First-principles data

With r2SCAN on r2SCAN+rVV10 geometries, we obtain for one H2O molecule in amorphous Na2Si2O5 (at one cell's lowest site, centred 2.28 Å from the nearest atom of the undisturbed glass, closest contact H to O 1.58 Å) (remark: not checked against measurements; a learned potential made the glass; bonds of the glass change; for the intact gas, which may also react with the glass) a solution energy (from the free gas, negative if bound) of -1.01 eV.

With PBEsol on rescaled r2SCAN geometries, we obtain for I trapped at a vacancy of Hf in HfN in Fm-3m (I next to 6 N and 12 Hf, including the vacancy's formation, I taken from I2 gas, removed Hf referred to the pure element) (remark: not checked against measurements) a solution energy (without zero-point energy) of 8.98 eV and a solution energy (with zero-point energy from r2SCAN) of 9.00 eV.

Calculations on Sc substituting for Si (Sc(Si)) in cobalt disilicide (CoSi2) in Fm-3m, cubic with r2SCAN (remark: not checked against measurements) yield a solution energy (against bulk Sc and bulk Si) of 0.67 eV.

Calculations on Ni substituting for Mo (Ni(Mo)) in Al1 Mo3 in Pm-3n, cubic (Δμi ≤ 0 and vacancy E_f ≥ 0 as the only bounds on the rich limits, no limits from other compounds) with optB86b-vdW on r2SCAN geometries (remark: not checked against measurements) yield a solution energy (Mo-rich, Ni from bulk Ni) of 1.10 eV and a solution energy (Al-rich, Ni from bulk Ni) of 0.80 eV.

Calculations on an extra Ge atom in amorphous Ta50Si20N30 (relaxed from the largest voids, mean over sites) with PBEsol on r2SCAN geometries (remark: not checked against measurements; a learned potential made the glass; the glass settled further at some sites) yield a solution energy (against bulk Ge) of 0.64 eV.

With optB86b-vdW on r2SCAN geometries, we obtain for Pt substituting for N (Pt(N)) in tantalum heminitride (Ta2N) in P-31m, trigonal (most stable of the symmetry-inequivalent sites) (remark: not checked against measurements) a solution energy (against bulk Pt and N2) of 7.46 eV.

With r2SCAN, we obtain for Y substituting for vanadium (Y(V)) in divanadium nitride (V2N) in P-31m, trigonal (remark: not checked against measurements) a solution energy (against bulk Y and bulk V) of 2.35 eV.

Calculations on Sn substituting for Nb (Sn(Nb)) in niobium trialuminide (NbAl3) in I4/mmm, tetragonal (Δμi ≤ 0 and vacancy E_f ≥ 0 as the only bounds on the rich limits, no limits from other compounds) with RPBE on r2SCAN geometries (remark: not checked against measurements) yield a solution energy (Nb-rich, Sn from bulk Sn) of 4.40 eV and a solution energy (Al-rich, Sn from bulk Sn) of 2.73 eV.

With r2SCAN, we obtain for argon trapped by the titanium vacancy in titanium disilicide (TiSi2) in Cmcm, orthorhombic (10 Si and 2 Ti around Ar, counting the energy to form the vacancy, Ar dissolved from its own gas, removed Ti placed in a pure Ti reservoir) (remark: not checked against measurements) a solution energy (without zero-point energy) of 9.56 eV and a solution energy (with zero-point energy) of 9.61 eV.

Calculations on Au substituting for Al (Au(Al)) in Al1 Sc1 in Pm-3m, cubic (Δμi ≤ 0 and vacancy E_f ≥ 0 as the only bounds on the rich limits, no limits from other compounds) with r2SCAN (remark: not checked against measurements) yield a solution energy (Sc-rich, Au from bulk Au) of -1.43 eV and a solution energy (Al-rich, Au from bulk Au) of -0.44 eV.

Calculations on bromine trapped by the rhodium vacancy in rhodium aluminide (RhAl) in Pm-3m, cubic (Br coordination: 8 Al + 6 Rh, vacancy E_f included, Br ref.: HBr with H2 evolved, Rh ref.: pure element) with r2SCAN+rVV10 on rescaled r2SCAN geometries (remark: not checked against measurements) yield a solution energy (without zero-point energy) of 6.56 eV and a solution energy (with zero-point energy from r2SCAN) of 6.55 eV.

Calculations on a substitutional Sc atom (Sc(W)) in wolfram (W) in Pm-3n, cubic (most stable of the symmetry-inequivalent sites) with r2SCAN (remark: not checked against measurements) yield a solution energy (against bulk Sc) of 0.66 eV.